ReLi2Br6 (P-31m, No. 162) by PBEsol+SOC (remark: not the ground state) → highest spin magnetic moment among all atomic sites 2.182 Bohr magnetons, magnitude of the largest atomic orbital magnetic moment 0.023 Bohr magnetons